Formula, Symmetry, Theory, Net moment [μB/atom]
Na2NiSi17, Imma, HSE, 0.00